Relaxed structures from a DFT study of atomic H adsorbed on Si-terminated Mo3Si(110) precovered with 14.8 N per nm²

They can include metastable forms and reference structures, such as a clean host or a free molecule. Learned potentials proposed many of the starting structures, and made any amorphous part.

A slab (HMo48N20Si24), relaxed in rev-vdW-DF2 with the first 32 atoms held:
93
Lattice="11.9807 0 0 -3.9936 11.2955 0 0 0 22.5" pbc="T T F"
Si 5.99 0 6
Si 9.984 1.412 6
Si 1.997 2.824 6
Si 5.99 4.236 6
Si -1.997 5.648 6
Si 1.997 7.06 6
Si 5.99 8.472 6
Si -1.997 9.884 6
Mo 0.499 0.706 6.865
Mo 3.494 0.706 6.865
Mo -0.499 3.53 6.865
Mo 8.486 3.53 6.865
Mo 4.493 6.354 6.865
Mo 7.488 6.354 6.865
Mo 0.499 9.178 6.865
Mo 3.494 9.178 6.865
Mo 7.987 0.706 7.729
Mo 5.99 2.118 7.729
Mo 3.994 3.53 7.729
Mo 1.997 4.942 7.729
Mo 0 6.354 7.729
Mo -1.997 7.766 7.729
Mo 7.987 9.178 7.729
Mo 5.99 10.589 7.729
Mo 1.498 2.118 8.594
Mo 10.483 2.118 8.594
Mo 6.489 4.942 8.594
Mo 9.485 4.942 8.594
Mo 2.496 7.766 8.594
Mo 5.491 7.766 8.594
Mo -1.498 10.589 8.594
Mo 1.498 10.589 8.594
Si 11.936 0.011 9.436
Si 4.019 1.389 9.45
Si 8.002 2.796 9.424
Si 0.012 4.217 9.363
Si 3.996 5.655 9.392
Si 7.942 7.099 9.37
Si -0.012 8.466 9.38
Si 4.005 9.89 9.454
Mo 5.483 3.35 10.342
Mo 1.436 6.213 10.327
Mo 9.474 0.645 10.393
Mo 2.58 3.63 10.429
Mo -1.443 6.448 10.409
Mo -2.561 9.058 10.37
Mo 6.631 0.725 10.509
Mo 6.555 9.251 10.561
Mo 7.878 4.97 10.926
Mo 1.92 0.7 11.039
Mo 0.018 2.301 11.147
Mo 10.001 3.617 11.074
Mo 5.966 6.343 11.074
Mo 3.913 7.772 11.061
Mo 1.923 9.159 11.087
Mo -0.075 10.567 11.069
N 0.111 6.23 11.804
N 4.224 3.584 11.871
N 8.184 9.258 11.935
N 8.199 0.898 11.959
N 9.55 5.589 11.962
Mo 4.188 1.702 12.215
Mo 3.529 5.327 12.189
Mo -0.608 8.099 12.214
Mo 7.491 2.705 12.348
Mo 8.356 7.379 12.469
N 5.853 9.678 12.541
Mo 7.37 11.069 12.514
Mo 3.933 10.335 12.556
Si 5.72 7.912 13.065
N 1.3 0.238 13.17
Mo 0.57 4.89 13.156
N 5.373 6.042 13.161
N 1.194 8.565 13.228
Si -1.52 10.292 13.189
Si 1.897 1.929 13.322
Si 10.724 2.159 13.343
N 0.387 2.849 13.338
N 9.399 3.251 13.257
Si 2.526 7.496 13.254
N 4.033 8.294 13.346
Si 6.749 5.019 13.43
Si 1.489 10.286 13.366
N 0.017 11.144 13.351
Si 9.54 4.97 13.633
N 2.262 5.837 13.649
N -1.778 8.628 13.603
N 6.448 3.317 13.708
H 7.129 7.946 13.851
N 10.627 0.602 13.98
N 8.128 5.797 14.129
N 2.947 10.759 14.051
N -0.835 5.226 14.212

A slab (HMo48N20Si24), relaxed in rev-vdW-DF2 with the first 32 atoms held:
93
Lattice="11.9807 0 0 -3.9936 11.2955 0 0 0 22.5" pbc="T T F"
Si 5.99 0 6
Si 9.984 1.412 6
Si 1.997 2.824 6
Si 5.99 4.236 6
Si -1.997 5.648 6
Si 1.997 7.06 6
Si 5.99 8.472 6
Si -1.997 9.884 6
Mo 0.499 0.706 6.865
Mo 3.494 0.706 6.865
Mo -0.499 3.53 6.865
Mo 8.486 3.53 6.865
Mo 4.493 6.354 6.865
Mo 7.488 6.354 6.865
Mo 0.499 9.178 6.865
Mo 3.494 9.178 6.865
Mo 7.987 0.706 7.729
Mo 5.99 2.118 7.729
Mo 3.994 3.53 7.729
Mo 1.997 4.942 7.729
Mo 0 6.354 7.729
Mo -1.997 7.766 7.729
Mo 7.987 9.178 7.729
Mo 5.99 10.589 7.729
Mo 1.498 2.118 8.594
Mo 10.483 2.118 8.594
Mo 6.489 4.942 8.594
Mo 9.485 4.942 8.594
Mo 2.496 7.766 8.594
Mo 5.491 7.766 8.594
Mo -1.498 10.589 8.594
Mo 1.498 10.589 8.594
Si 11.956 0.032 9.419
Si 3.999 1.392 9.387
Si 8.011 2.766 9.423
Si -0.011 4.194 9.364
Si 4.03 5.652 9.396
Si 7.944 7.075 9.39
Si -0.024 8.481 9.449
Si 4.009 9.889 9.409
Mo 1.406 6.189 10.314
Mo -2.575 9.106 10.322
Mo 9.518 0.575 10.406
Mo 5.462 3.341 10.35
Mo 2.553 3.703 10.385
Mo 6.621 0.712 10.51
Mo -1.465 6.392 10.45
Mo 6.557 9.208 10.616
Mo 7.826 4.907 10.939
Mo 1.989 0.72 11.011
Mo 3.861 7.759 10.983
Mo 9.981 3.547 11.117
Mo 0.088 2.332 11.222
Mo 5.969 6.38 11.178
Mo 1.954 9.158 11.164
Mo -0.002 10.735 11.175
N 4.061 3.504 11.813
N 0.105 6.205 11.803
N 8.242 0.67 11.941
N 9.517 5.448 12.013
Mo 8.595 7.358 12.036
Mo 3.465 5.364 12.135
N 8.111 9.337 12.065
Mo 7.509 2.504 12.24
Mo -0.53 8.082 12.186
N 5.472 8.384 12.164
Mo 7.34 11.202 12.384
Mo 4.83 1.908 12.606
Mo 4.016 10.178 12.689
Si -2.231 9.911 12.755
N 1.333 0.226 13.12
N 4.291 0.075 13.197
Mo 0.527 4.831 13.193
N 5.321 5.856 13.229
N 9.378 3.134 13.267
N 1.21 8.569 13.279
Si 2.026 1.846 13.413
Si 10.76 2.139 13.407
N 0.444 2.789 13.43
Si 6.667 4.776 13.495
Si 2.608 7.521 13.457
N -1.888 8.381 13.498
Si 1.547 10.274 13.484
N 6.217 3.056 13.6
N 2.166 5.822 13.595
Si 9.431 4.854 13.702
Si 5.362 7.561 13.772
N 10.508 0.495 13.871
N 3.049 10.748 14.112
N -0.903 5.162 14.201
N 7.989 5.441 14.316
N 3.891 8.17 14.324
H 6.564 7.866 14.587

A slab (Mo48N20Si24), relaxed in rev-vdW-DF2 with the first 32 atoms held:
92
Lattice="11.9807 0 0 -3.9936 11.2955 0 0 0 22.5" pbc="T T F"
Si 5.99 0 6
Si 9.984 1.412 6
Si 1.997 2.824 6
Si 5.99 4.236 6
Si -1.997 5.648 6
Si 1.997 7.06 6
Si 5.99 8.472 6
Si -1.997 9.884 6
Mo 0.499 0.706 6.865
Mo 3.494 0.706 6.865
Mo -0.499 3.53 6.865
Mo 8.486 3.53 6.865
Mo 4.493 6.354 6.865
Mo 7.488 6.354 6.865
Mo 0.499 9.178 6.865
Mo 3.494 9.178 6.865
Mo 7.987 0.706 7.729
Mo 5.99 2.118 7.729
Mo 3.994 3.53 7.729
Mo 1.997 4.942 7.729
Mo 0 6.354 7.729
Mo -1.997 7.766 7.729
Mo 7.987 9.178 7.729
Mo 5.99 10.589 7.729
Mo 1.498 2.118 8.594
Mo 10.483 2.118 8.594
Mo 6.489 4.942 8.594
Mo 9.485 4.942 8.594
Mo 2.496 7.766 8.594
Mo 5.491 7.766 8.594
Mo -1.498 10.589 8.594
Mo 1.498 10.589 8.594
Si 11.966 0.016 9.424
Si 3.999 1.386 9.395
Si 8.005 2.786 9.405
Si -0.009 4.197 9.367
Si 4.018 5.656 9.395
Si 7.945 7.083 9.39
Si -0.04 8.478 9.442
Si 4.016 9.884 9.426
Mo 1.392 6.213 10.309
Mo -2.574 9.1 10.331
Mo 9.534 0.591 10.37
Mo 5.442 3.343 10.358
Mo 2.534 3.7 10.384
Mo 6.607 0.73 10.475
Mo -1.473 6.389 10.457
Mo 6.538 9.163 10.677
Mo 7.822 4.902 10.943
Mo 2.005 0.708 11.031
Mo 3.89 7.748 11.024
Mo 9.995 3.561 11.124
Mo 5.974 6.335 11.148
Mo 1.954 9.13 11.129
Mo 0.076 2.308 11.209
Mo 0.019 10.715 11.188
N 4.023 3.475 11.811
N 0.097 6.194 11.802
N 8.236 0.778 11.875
N 9.504 5.447 12.026
Mo 8.583 7.341 12.04
Mo 3.428 5.341 12.126
N 8.122 9.319 12.075
Mo 7.47 2.55 12.239
Mo -0.514 8.072 12.195
N 5.386 8.514 12.372
Mo 7.349 11.182 12.355
Mo 4.087 10.26 12.48
Mo 4.843 1.907 12.626
Si -2.215 9.892 12.76
N 1.334 0.198 13.137
N 4.425 0.062 13.22
Mo 0.444 4.756 13.171
N 5.345 5.778 13.184
N 9.346 3.134 13.27
N 1.247 8.52 13.309
Si 1.999 1.82 13.444
Si 10.713 2.109 13.384
N 0.403 2.732 13.449
Si 1.668 10.218 13.429
Si 6.692 4.753 13.539
N -1.876 8.361 13.503
N 6.207 3.05 13.649
N 2.072 5.69 13.591
Si 4.861 7.377 13.584
Si 9.413 4.852 13.716
Si 2.473 7.368 13.742
N 10.461 0.459 13.819
N 3.237 10.53 14.045
N -0.933 5.142 14.224
N 7.985 5.47 14.35
N 3.754 7.727 14.765
